Q: What does r2SCAN+rVV10 give for monoclinic HgCd₄Ga₂Se₈ in No. 3?
A: The volume is 27.2 Å³ per atom.

Task: estimate the DFT-HSE06 result for NiGa3(NO2)4(NO3)16 in P1.
Answer: computed band gap 2.30 eV

Task: estimate the r2SCAN+rVV10 result for the (03-32) surface of Sc2TeO6 in P321 (remark: about 0.4 eV more on a face of like energy).
Answer: semilocal electron affinity 3.84 eV and semilocal ionisation energy 7.57 eV

Q: What does DFT-r2SCAN give for hexagonal ZnSc₃N₂ in No. 194?
A: The formation energy is -1.49 eV per atom.